PBEsol gives an isolated sheet of ordered Zr0.5Ti0.5Se2 (in-plane strain εxx = εyy = +0.5%) a length of lattice vector a of 3.626 Å, a cell parameter along the b axis of 6.286 Å and a geometric thickness (center to center of the outermost atoms) of 3.169 Å.

PBEsol predicts that hexagonal Ti6SeS5 (P-6m2) has a length of lattice vector a of 3.231 Å and a lattice parameter c of 19.42 Å.

PBE gives trigonal Pb3SeTe2 (P-3m1) a length of lattice vector a of 4.552 Å, a lattice parameter c of 11.15 Å, a crystal density of 7.935 g/cm3, an average nearest-neighbor distance of 3.197 Å and a smallest interatomic separation of 3.132 Å.

PBE gives indium at a substitutional site in Pd (palladium) (substitution level 1/27) a length of lattice vector a of 3.953 Å, a ⟨d⟩ from the doped site to its 12 NNs of 2.804 Å and a relative change in mean atomic volume of 1.079 %.

LDA gives hexagonal TaGeC2 (P6_3mc) a length of lattice vector a of 3.251 Å, a lattice parameter c of 11.22 Å, a crystal density of 8.979 g/cm3, an average nearest-neighbor distance of 2.007 Å and a smallest interatomic separation of 1.974 Å.

PBE predicts that NiAs-type zirconium monotelluride has a length of lattice vector a of 3.747 Å, a lattice parameter c of 7.934 Å, a crystal density of 7.532 g/cm3, an average nearest-neighbor distance of 2.935 Å and a smallest interatomic separation of 2.935 Å. In the lab, it shows a = 3.953, c = 6.647 Å (NiAs type).

PBE predicts that monoclinic TiNiNa2O4 (P2/m) has a length of lattice vector a of 5.235 Å, a cell parameter along the b axis of 3.041 Å and a lattice parameter c of 5.677 Å.

PBEsol predicts that H substituting for O (site 1 of 2) in ScCu2InO4 (C2/m) (under -0.75% of biaxial strain in the (001) plane (on the ordered crystal's own axes), 1 in 16) has a length of lattice vector a of 11.47 Å, a cell parameter along the b axis of 3.229 Å, a lattice parameter c of 5.754 Å, an average nearest-neighbor distance at the doped site of 1.530 Å and a relative change in mean atomic volume of 0.842 %.

r2SCAN gives tetragonal SrC2 (I4/mmm) a length of lattice vector a of 4.101 Å and a lattice parameter c of 6.806 Å. Measurements on it find a = 4.11, c = 6.68 Å (tetragonal).

LDA predicts that gallium-site lead in trigonal GaScYN3 (P3m1) (substitution level 1/4) has a length of lattice vector a of 3.227 Å, a lattice parameter c of 7.789 Å, a ⟨d⟩ from the doped site to its 6 NNs of 2.279 Å and a relative change in mean atomic volume of 3.392 %.

PBEsol gives trigonal MgSiN2 (magnesium silicon nitride) (P3m1) a length of lattice vector a of 3.084 Å, a lattice parameter c of 5.272 Å, a crystal density of 3.075 g/cm3, an average nearest-neighbor distance of 1.783 Å and an average Si nearest-neighbor distance of 1.640 Å. When MgSiN2 (Pna21) is measured, the density is 3140 kg/m³, or 3.14 g/cm³ (ceramic, 300 K).

PBE gives cubic perovskite rubidium magnesium fluoride (Pm-3m) a length of lattice vector a of 4.123 Å, a crystal density of 3.952 g/cm3, an average nearest-neighbor distance of 2.232 Å and an avg. distance from Rb to its 12 NNs of 2.915 Å.